First-principles data

r2SCAN+rVV10 run on CaBi2O6 in P-31m, (0001) surface finished: semilocal ionisation potential IP = E_vac − E_V = 6.41 eV, electron affinity E_ea calculated with a semilocal XC functional = 4.81 eV
rev-vdW-DF2 run on ordered Ta2Se0.5S0.5 in No. 99 finished: net magnetization = 0.00 μ_B/atom
RPBE run on Os2Ir2Pt(0001) surface in No. 156 finished: RPBE ΔE_ads(*N) = -0.09 eV, RPBE ΔE_ads(*O) = 0.62 eV, RPBE adsorption energy difference E_ads(N) − E_ads(O) = -0.71 eV
Our DFT code (r2SCAN) run on Zn-doped CuGaS2 (10^16.5 cm⁻³) grown at 925 °C with an anion share of 1 and a Cu share of 1 finished: acceptor ionization energy = 0.0851 eV, solute supersaturation Δμ = -1.19 eV
r2SCAN+D4 run on ordered GeTe0.5Se0.5 in No. 6 finished: mean atomic volume = 26.1 Å³/atom
ΔSCF r2SCAN run on neutral OV defect in 3C-SiC strained by (+0.5%, +0.5%, 0%) finished: zero-phonon line = 1.119 eV
DFT (r2SCAN) run on A15 Mo3Ir finished: heat of formation = -0.10 eV atom⁻¹
DFT (r2SCAN) run on SrCu2(BO3)2 in No. 140, O interstitial (O_i) finished: binding energy of an extra oxygen atom to the host lattice = -0.73 eV, effective volume of one added oxygen atom = -4.2 Å3, ΔM_tot of the cell on adding one O atom = 2 μ_B, absolute value of the volume change upon addition of a single oxygen atom = 4.2 Å3
DFT (r2SCAN) run on SmVB4 in Pbam, (121) surface finished: E_surf = 2.69 J/m^2
VASP (PBEsol) run on WS2, doped with 10^20.7 cm⁻³ Nb, grown at 1100 °C with anion share 0.8 finished: common logarithm of the number of holes per cubic centimeter = 20.70, solute supersaturation Δμ = -0.184 eV
DFT (r2SCAN) run on V2MoB6 in P6/mmm finished: crystal density = 5.98 g/cm3, ΔE vs. competing phases = 64 meV/atom, crystal binding energy relative to isolated atoms = 6.39 eV atom⁻¹, density of states at the Fermi level = 0.36 per eV per atom
DFT (r2SCAN) run on Pb8Zn3F22 in No. 1 finished: net magnetization = 0.00 μ_B/atom
vdW-DF3-opt2 run on LaBi3O4I4 in No. 38 finished: net magnetization = 0.00 μ_B/atom
hybrid DFT (HSE06) run on Ni2NbSe6 in No. 164 finished: calculated electronic band gap = 0.00 eV
Our DFT code (r2SCAN) run on AlSb with 30% GaSb, doped with 10^18.5 cm⁻³ Zn, grown at 520 °C with anion share 0.5 (remark: in holes, at the solubility limit) finished: log₁₀ of the upper limit on doping in cm⁻³ = 20.25
DFT (r2SCAN) run on CsBaPt4 in No. 216 finished: mean atomic volume = 21.5 Å³/atom